Calculated properties

According to r2SCAN+D3(BJ), Ni2SnTe2 (P6_3/mmc) has a near-Fermi-level density of states (DOS, window half-width ≈ 0.2 eV) of 0.602 states/eV per atom. According to HSEsol, arsenic substituting for germanium (3-fold site) in Ge2SbSe3 (P-1) (1 of 12 replaced) has a near-Fermi-level density of states (DOS, window half-width ≈ 0.4 eV) of 0.166 states/eV per atom. According to HSE06, Ba2CuAg3O4 (C2/m) has a median optical transition energy of 6.818 eV. According to SG4, the (001) facet of Ti8In (I4/mmm) (5.9 Å thick) has a near-Fermi-level density of states (DOS, window half-width ≈ 0.2 eV) of 1.301 states/eV per atom. At the HSE06 level, carbon substituting for sulfur in NbS (P-3m1) (1 of 18 replaced) shows a near-Fermi-level density of states (DOS, window half-width ≈ 0.4 eV) of 0.488 states/eV per atom. At the PBEsol level, a neutral Ta vacancy (next to 4 Pd, 6 Ta and 4 W) in Ta5W4Pd (P4/mmm) (40-atom cell) shows a near-Fermi-level density of states (DOS, window half-width ≈ 0.4 eV) of 0.707 states/eV per atom. At the SG4 level, a 2D form of AuTlBr4 (C2/m) (4 layers thick) shows an electron affinity χ of 5.69 eV. According to r2SCAN, Be substituting for Pd in L12 FePd3 (Pm-3m) (1 in 24) has a near-Fermi-level density of states (DOS, window half-width ≈ 0.4 eV) of 0.696 states/eV per atom, a spin polarization near the Fermi level of -46.54 %, a M_tot per cell of 34.78 μB and a largest local spin magnetic moment μ_spin of 3.602 μB. At the PBEsol level, a slab cut parallel to the (100) plane of Pd2Au6Al (roughly 14 angstroms thick, using the ordered phase's crystallographic axes, outermost gold atoms replaced by copper) shows a mean nearest-neighbor separation of 2.622 Å, a thickness d from the bottommost to the topmost atom of 11.90 Å and a distance from a substituted site to the nearest host atom in the film of 2.549 Å. According to HSE06, Au6Ag2In (C2/m) (remark: doubtful) has a near-Fermi-level density of states (DOS, window half-width ≈ 0.2 eV) of 0.203 states/eV per atom. At the PBEsol level, Al substituting for Ni (next to 3 Cr and 9 Ni) in CrNi5 (P-62m) (1 in 30) shows a substitution energy E_sub of -0.84 eV. At the MACE-MPA-0 (machine-learned potential) level, a neutral interstitial hydrogen atom in ordered Ge0.5Si0.5O2 (I4_1md) (48-atom supercell, elemental reference states) shows a defect formation enthalpy ΔHf of 0.49 eV.